Crystal	Symmetry	Case	Functional	Remark	Magnetic moment [Bohr magnetons per atom]
K$_2$CoF$_2$Br$_2$	C2/m	+2% (001) biaxial strain, out-of-plane dimension fixed	DFT-HSE06	-	0.43
VCo$_3$Al$_2$	P4/mmm	uniaxial strain ε = +2.4% along [001]	LDA (VWN)	-	0.00
Sr$_2$CoZnO$_2$Se$_2$	P3m1	uniaxial strain ε = -1.5% along [11$\bar{2}$0]	BLYP	not the ground state	0.38
Er$_2$BiN$_2$	I4/mmm	-	DFT-r2SCAN	-	1.23
RuPt$_3$Ni$_2$	P3m1	-	DFT-PBEsol	-	0.31
PdNi$_2$Ga	P4/mmm	-1.6% (110) biaxial strain	HSEsol	-	0.28
Pb$_2$MnI$_6$	P$\bar{3}$1m	-	rVV10	-	0.56
DyIrSi$_3$	I4mm	uniaxial strain ε = -2% along [100]	PBEsol+SOC	-	0.90